Calculated properties

| formula | space group | case | theory | remark | result |
|---|---|---|---|---|---|
| In5YLa4 | P4/mmm | - | DFT-r2SCAN | - | density of states within about 0.2 eV of the Fermi energy 0.497 states/eV per atom |
| InSrBF6 | P1 | 2D sheet, 2 layers | r2SCAN+rVV10 | - | calculated band gap 2.5 eV |
| La2AuGe | Fm-3m | (110) surface, 5.3 Å film | r2SCAN+SOC | - | vacuum work function 2.9 eV |
| Tl6AsPO8 | P3 | - | DFT-HSE06 | - | alloy formation enthalpy from the P63 parent compounds Tl3PO4 and Tl3AsO4 -0.011 meV/atom |
| Zr3ScO | Pm-3m | - | DFT-PBEsol | - | Poisson's ratio νH in the Hill approximation 0.281; longitudinal sound velocity vl (polycrystalline) 5.873 km/s; transverse elastic wave velocity in the polycrystal 3.239 km/s; Debye temperature from elastic wave velocities 408.5 K |
| ZrAuZn2 | - | (110) film, about 9 Å thick | v2-sregTM | doubtful | density of states within about 0.2 eV of the Fermi energy 0.471 states/eV per atom |
| Ru5Mn3Ta4Hf4 | P-43m | - | DFT-HSE06 | doubtful: it includes the strain energy of another functional's geometry | alloy formation enthalpy from the Fm-3m parent compounds HfTaMn2 and HfTaRu2 -105.3 meV/atom |
| Co3Pt2Ni4 | C2/m | - | SevenNet-l3i5 (machine-learned potential) | - | lowest zone-center optical phonon frequency (negative if imaginary) 80.31 cm-1 |
| GaCo3Mg2 | - | (10-10) surface slab, about 8 Å thick (on the ordered crystal's own axes), with Ru for the outermost Co | DFT-HSE06 | - | magnetization M 0.9 μB per atom |
| Al3InP3Sb | R3m | neutral point defect V_Al (next to 1 P and 3 Sb), 32-atom cell, from the pure elements | DFT-PBEsol | doubtful | E_f 2.0 eV |
| Al3Pt2 | P-3m1 | point defect Ta_Pt, 1 in 18 | DFT-PBEsol | - | substitution energy 4.7 eV |
| NbMo3S8 | Cm | sheet, 2 layers | rVV10 | - | vacuum work function 6.0 eV |
| AlScYMg (110) | F-43m | 5.0 Å film | DFT-r2SCAN | - | E_surf 1.2 J/m2 |
| RhCr (100) | Cmmm | 11.4 Å film | DFT-PBEsol | - | vacuum work function 4.9 eV |
| Zr3Hf2N4 (10-11) | P-3m1 | 5.4 Å film | DFT-PBEsol | - | vacuum work function 3.4 eV |
| Ga2Cu3Sc | P6_3/mmc | - | DFT-r2SCAN | - | cell parameter a 4.133 Å; lattice parameter c 11.70 Å |
| Ti6ZnBi | Pm-3 | Sb substituting for Bi, 1 in 4 | SG4 | doubtful: it includes the strain energy of another functional's geometry | substitution energy -1.1 eV |
| Zn3Cd2S2Se3 | Imm2 | point defect Sb_Zn (next to 2 S and 2 Se), 1 in 9 | M06-2X | - | calculated energy gap between occupied and unoccupied states 2.411 eV; net spin magnetic moment per cell 1 μ_B; largest local magnetic moment (spin contribution) 0.559 μ_B |
| Pb2SnTeO4Br2 | Amm2 | - | rVV10 | doubtful: it includes the strain energy of another functional's geometry | ΔEf -1.3 eV per atom |
| CaBa2F6 | Immm | - | DFT-HSE06 | - | calculated lowest direct band-gap energy E_dir 8.698 eV |
| Hf2ZrC2N | P3m1 | (11-20) surface, 6.5 Å film | DFT-r2SCAN | - | ⟨dNN⟩ 2.135 Å; extent of the slab's atomic coordinates along the surface normal 4.781 Å; shortest interatomic distance 2.095 Å |
| CoLiRb2Cl6 | P-3m1 | neutral point defect V_Cl, 30-atom cell | DFT-r2SCAN | - | net spin magnetic moment per cell 9 μ_B; largest local magnetic moment (spin contribution) 2.833 μ_B |
| Co3Si | Fm-3m | neutral point defect V_Si, 32-atom cell, Co-rich | SevenNet-0 (machine-learned potential) | - | E_f 1.7 eV |
| HfO2 | P42/nmc | Co substituting for Hf, 25% Co | DFT (LDA) | doubtful: the moment doesn't fit the electron count, so bands are partly filled on this k-mesh | net spin magnetic moment per cell 4.764 μ_B; largest local magnetic moment (spin contribution) 2.971 μ_B |